Computed values

r²SCAN shifted to the HSE06 gap predicts that tetragonal K2SnF6 (P42/mnm) has an absorption threshold for vertical transitions at α = 1 μm⁻¹ of 8.25 eV, a calculated onset energy in excess of the band gap Eg of 0.40 eV, an absorption threshold for vertical transitions at α = 10 μm⁻¹ of 8.65 eV, an optical absorption coefficient for vertical transitions at a wavelength of 589 nm of 0.00 per μm and a limiting efficiency of a 0.5-micrometre-thick solar cell based on the direct absorption spectrum of 0.0 %.